{"compound": "TiCl2 adsorbed on the Al-terminated Al3Ti(110) surface", "method": "RPBE//rev-vdW-DF2", "remark": "the same calculation in rev-vdW-DF2 missed its lab check", "formation energy, ΔE_form, using solid Ti, HCl gas and H2 gas as references [eV]": -3.06}
{"compound": "Ti(CH3)2 adsorbate on the N/Ti-terminated TiN(100) facet", "method": "r²SCAN+rVV10//rev-vdW-DF2", "remark": "the same calculation in rev-vdW-DF2 missed its lab check", "formation energy, ΔE_form, using solid Ti, CH4 gas and H2 gas as references [eV]": 0.87}
{"compound": "cyclo[CCCH2CH2CHCHCHCH2] adsorbed on Rh(211)", "method": "r²SCAN+rVV10//rev-vdW-DF2", "remark": "the same calculation in rev-vdW-DF2 missed its lab check; the slab's lower magnetic state isn't used", "formation energy referenced to gas-phase CH4 and H2 [eV]": 6.68}
{"compound": "CH3CH2C* on Ru(10-11)", "method": "RPBE//rev-vdW-DF2", "remark": "the same calculation in rev-vdW-DF2 missed its lab check", "formation energy referenced to gas-phase CH4 and H2 [eV]": 2.03}
{"compound": "MoH2Cp adsorbed on Mo(110)", "method": "RPBE//rev-vdW-DF2", "remark": "the same calculation in rev-vdW-DF2 missed its lab check", "formation energy, ΔE_form, using solid Mo, CH4 gas and H2 gas as references [eV]": 4.76}
{"compound": "CCCCC adsorbate on the Ni/Si-terminated NiSi(111) facet", "method": "optB88-vdW//rev-vdW-DF2", "remark": "the same calculation in rev-vdW-DF2 missed its lab check; the surface itself rearranges", "formation energy referenced to gas-phase CH4 and H2 [eV]": 9.34}
{"compound": "Al(N(CH3)2)(iPr-amd) adsorbed on Al/Co-terminated CoAl(110)", "system": "iPr-amd: N,N'-diisopropylacetamidinate", "method": "r²SCAN+rVV10//rev-vdW-DF2", "remark": "the same calculation in rev-vdW-DF2 missed its lab check; the slab's lower magnetic state isn't used", "formation energy ΔE_f with respect to solid aluminum and gaseous CH4, NH3 and H2 [eV]": 5.71}
{"compound": "MoO(HCl)(NH)Cl3 adsorbed on Mo/N-terminated β-Mo2N(001)", "method": "RPBE//rev-vdW-DF2", "remark": "the same calculation in rev-vdW-DF2 missed its lab check; some starts fell apart, so it may be short-lived", "formation energy (reference states: Mo(s), HCl(g), NH3(g), H2O(g), H2(g)) [eV]": -2.76}
{"compound": "Cl on O's site in amorphous InGaZnO4 of low density (4.75 g/cm³)", "system": "mean over sites, Fermi level at the conduction band minimum, against ½Cl2 and ½O2", "method": "HISS", "remark": "a learned potential made the glass; not checked against measurements; some of its traps are shallow in r2SCAN, and may ionise in a larger cell", "formation energy at charge -1 [eV]": 1.65}
{"compound": "one added water molecule (whole or as two hydroxyls) in amorphous In-Ga-Zn oxide (In:Ga:Zn = 2:3:1)", "system": "at a site beside a void where it rests at charge 0 as two hydroxyls, with O bonded to Zn at 2.03 Å, In at 2.17 Å, In at 2.49 Å, and O bonded to Zn at 2.00 Å, In at 2.18 Å, In at 2.29 Å, Fermi level at the conduction band minimum, against water vapour", "method": "r²SCAN", "remark": "a learned potential made the glass; not checked against measurements, and a related check on crystals missed; without dispersion; one site in one model", "formation energy at charge 0 [eV]": -1.28}
{"compound": "O_i defect in amorphous In-Ga-Zn oxide, cation ratio In:Ga:Zn = 3:2:1", "system": "at a site where it rests at charge 0 as a peroxide ion, with O bonded to In at 2.15 Å, Zn at 2.17 Å, In at 2.55 Å, and O bonded to Ga at 1.88 Å, Zn at 2.19 Å, Fermi level at the conduction band minimum, against ½O2", "method": "r²SCAN", "remark": "a learned potential made the glass; not checked against measurements, and a related check on crystals missed; one site in one model", "formation energy at charge 0 [eV]": 0.69, "formation energy at charge -2 [eV]": -0.66}
{"compound": "substitutional Cl on the O site in amorphous In-Zn-O (In:Zn = 5:1)", "system": "on O site, pre-defect bond distances to Zn/In/In = 1.90/2.09/2.22 Å, E_C − E_F = 0, w.r.t. ½Cl2 and ½O2", "method": "HSE06 (relaxed in HSE06)", "remark": "a learned potential made the glass; not checked against measurements; one site in one model", "formation energy at charge +1 [eV]": 0.73}
{"compound": "interstitial F in amorphous In-Zn oxide (In:Zn = 1:5)", "system": "at a site where it rests at charge -1 as a fluoride ion, with F bonded to Zn at 1.94 Å, In at 2.31 Å, Fermi level at the conduction band minimum, against ½F2", "method": "r²SCAN", "remark": "a learned potential made the glass; not checked against measurements; one site in one model", "formation energy at charge -1 [eV]": -3.28}
{"compound": "Ta(C2H4)I4 adsorbed on Al-terminated Al3Ta(110)", "method": "RPBE//rev-vdW-DF2", "remark": "the same calculation in rev-vdW-DF2 missed its lab check", "formation energy ΔE_f with respect to solid tantalum and gaseous CH4, HI and H2 [eV]": -0.88}
{"compound": "CH2C adsorbed on Ir(111) precovered with 3.9 I per nm²", "system": "1.03 nm² cell", "method": "RPBE//rev-vdW-DF2", "remark": "the same calculation in rev-vdW-DF2 missed its lab check on clean surfaces", "formation energy referenced to gas-phase CH4 and H2 [eV]": 2.63, "change in adsorbate binding energy from the clean surface (positive = weakened, negative = strengthened) [eV]": 0.54}
{"compound": "interstitial H atom near the interface of a Si3N4 layer on Si(001)", "system": "1.5 Å into the amorphous Si3N4 from interface 1, bonded to 1 N at charge +1, bonded to 1 Si at charge -1, Fermi level at the VBM of Si, against H2 molecules", "method": "HISS", "remark": "one site in one model; not checked against measurements", "formation energy of the defect with charge q = +1 [eV]": -0.59, "formation energy of the defect with charge q = -1 [eV]": 1.69}